{"compound": "BaP₄Te₂", "space_group": "Pnma", "system": "CB electrons", "method": "r²SCAN + SOC", "peak relaxation-time-normalized power factor at 300 K [×10¹⁰ W/(m K² s)]": 6.4, "peak relaxation-time-normalized power factor at 600 K [×10¹⁰ W/(m K² s)]": 16, "peak relaxation-time-normalized power factor at 900 K [×10¹⁰ W/(m K² s)]": 23}